1. the gas-phase reaction Sc(MeCp)3 → ScH(MeCp)2 + cyclo[C(CH2)CHCHCHCH]: r2SCAN-D4//PBE0-D3(BJ) (remark: not checked against measurements) molar reaction enthalpy at 298 K 229.4 kJ/mol
2. gas-phase silylation TiCpCl3 + SiH4 → Ti(SiH3)Cl3 + CpH: PBE0-D3(BJ)//ωB97X-D3(BJ) (remark: not checked against measurements) ΔH of reaction at 298 K 182.2 kJ/mol
3. gas-phase reaction iPr-dad → CH3CH(CH3)NCHCHNCHCH3 + CH3, iPr-dad: 1,4-diisopropyl-1,4-diazabutadiene: optB88-vdW//PBE0-D3(BJ) molar reaction enthalpy at 298 K 267.7 kJ/mol
4. the gas-phase abstraction Ru(cymene)(tmm) + OH → Ru(cyclo[C(CH(CH3)2)CHCHC(CH2)CHCH])(tmm) + H2O, cymene: p-cymene, tmm: trimethylenemethane: r2SCAN-D4//ωB97X-D3(BJ) (remark: the same calculation in ωB97M-V missed its lab check on transition metals' reaction enthalpies) ΔH of reaction at 298 K -121.7 kJ/mol
5. gas-phase ligand-exchange reaction MoOCl$_4$ + Si$_2$H$_6$ → MoH(O)Cl$_3$ + SiH$_3$SiH$_2$Cl: r2SCAN-D4//ωB97X-D3(BJ) (remark: not checked against measurements) ΔH of reaction at 298 K -17.4 kJ/mol
6. gas-phase reaction CH3CH(CH3)NH2 → CH3CHCH2 + NH3: RPBE//PBE0-D3(BJ) (remark: not checked against measurements) molar reaction enthalpy at 298 K 33.7 kJ/mol
7. gas-phase reaction between TaCl$_5$ and CH$_3$ yielding TaCl$_4$ and CH$_3$Cl by abstraction: CCSD(T)//ωB97X-D3(BJ) (remark: the same calculation in ωB97M-V missed its lab check on transition metals' reaction enthalpies; strong spin-orbit coupling is left out) ΔH of reaction at 298 K 6.3 kJ/mol
8. the gas-phase reaction CH3CH(CH3)NCHCH3 → CH3CHCH2 + CH3CHNH: RPBE//PBE0-D3(BJ) (remark: not checked against measurements) molar reaction enthalpy at 298 K 59.4 kJ/mol
9. gas-phase reaction PH2(SH) → PH + H2S: ωB97M-V//PBE0-D3(BJ) (remark: not checked against measurements) enthalpy change of the reaction at 298 K 227.6 kJ/mol, free energy change ΔG for the reaction at 298 K, 1 bar 187 kJ/mol, free energy change ΔG for the reaction at 500 K, 1 bar 160 kJ/mol, free energy change ΔG for the reaction at 700 K, 1 bar 132 kJ/mol
10. gas-phase reaction NH2CH2CH2NH2 → CH2CHNH2 + NH3: CCSD(T)//PBE0-D3(BJ) (remark: not checked against measurements) molar reaction enthalpy at 298 K 30.0 kJ/mol
11. gas-phase silylation Rh(hfac)(CO)2 + Si2H6 → Rh(SiH3)(CO)2 + SiH3OC(CF3)(CHC(CF3)(O)), hfac: hexafluoroacetylacetonate: PW6B95-D3(BJ)//ωB97X-D3(BJ) (remark: not checked against measurements) ΔH of reaction at 298 K 55.5 kJ/mol
12. the gas-phase oxidative addition Mo(CH2CHCH2)Cp(CO) + H2 → MoH2(CH2CHCH2)Cp(CO): PW6B95-D3(BJ)//ωB97X-D3(BJ) (remark: the same calculation in ωB97M-V missed its lab check on transition metals' reaction enthalpies) ΔH of reaction at 298 K -85.3 kJ/mol
13. gas-phase reaction SiCl3N(C(CH3)(NCH3))(CH3) → SiCl3NHCH3 + CH3NCCH2: r2SCAN+rVV10//PBE0-D3(BJ) (remark: not checked against measurements) molar reaction enthalpy at 298 K 158.2 kJ/mol
14. the gas-phase reaction GeI4 + H2O → GeI3(OH) + HI: ωB97M-V//PBE0-D3(BJ) (remark: not checked against measurements) enthalpy change of the reaction at 298 K 44.7 kJ/mol, free energy change ΔG for the reaction at 298 K, 1 bar 36 kJ/mol, free energy change ΔG for the reaction at 500 K, 1 bar 30 kJ/mol, free energy change ΔG for the reaction at 700 K, 1 bar 22 kJ/mol
15. gas-phase reaction CH3CHNCH3 → CH3CHN + CH3: r2SCAN-D4//PBE0-D3(BJ) molar reaction enthalpy at 298 K 281.0 kJ/mol
16. gas-phase reaction P(NEt2)3 + H2O → P(NEt2)2(OH) + HNEt2: PBE0-D3(BJ) (remark: not checked against measurements) enthalpy change of the reaction at 298 K -22.0 kJ/mol, ΔS of reaction at T = 298 K and p = 1 bar 48 J/(mol K)
17. the gas-phase insertion TaBr5 + SiH2 → Ta(SiH2Br)Br4: PBE0-D3(BJ)//ωB97X-D3(BJ) (remark: the same calculation in ωB97M-V missed its lab check on transition metals' reaction enthalpies; the bond is only partly broken in the product) ΔH of reaction at 298 K -229.4 kJ/mol
18. gas-phase reaction cyclo[C(CH3)(SiCl3)CHCHCHCH] → cyclo[C(CH2)CHCHCHCH] + SiHCl3: PBE0-D3(BJ) (remark: not checked against measurements) molar reaction enthalpy at 298 K 143.4 kJ/mol, molar reaction entropy at 298 K, 1 bar 171 J/(mol K)
19. gas-phase reaction Sn(tBu)(NMe2)3 + NH3 → Sn(NH2)(NMe2)3 + isobutane: CCSD(T)//PBE0-D3(BJ) (remark: not checked against measurements) enthalpy change of the reaction at 298 K -24.5 kJ/mol
20. gas-phase reaction BiF3 + H2O → BiF2(OH) + HF: ωB97M(2)//PBE0-D3(BJ) (remark: not checked against measurements) enthalpy change of the reaction at 298 K 26.0 kJ/mol
21. gas-phase reaction SiHMe(OEt)2 + H2O → SiH(OH)(OEt)2 + CH4: ωB97M(2)//PBE0-D3(BJ) enthalpy change of the reaction at 298 K -111.8 kJ/mol
22. the gas-phase reaction Sn(NHMe)4 → SnH(NHMe)3 + HN=CH2: CCSD(T)//PBE0-D3(BJ) (remark: not checked against measurements) enthalpy change of the reaction at 298 K 108.8 kJ/mol
23. the gas-phase reaction Rh(hfac)(cod) + NH3 → Rh(NH2)(cod) + Hhfac, cod: 1,5-cyclooctadiene, hfac: hexafluoroacetylacetonato: ωB97M(2)//PBE0-D3(BJ) (remark: not checked against measurements) enthalpy change of the reaction at 298 K 214.0 kJ/mol
24. gas-phase reaction Sn(NMe2)2 → SnH(NMe2) + MeN=CH2: ωB97M-V//PBE0-D3(BJ) (remark: not checked against measurements) enthalpy change of the reaction at 298 K 124.5 kJ/mol, free energy change ΔG for the reaction at 298 K, 1 bar 74 kJ/mol, free energy change ΔG for the reaction at 500 K, 1 bar 38 kJ/mol, free energy change ΔG for the reaction at 700 K, 1 bar 2 kJ/mol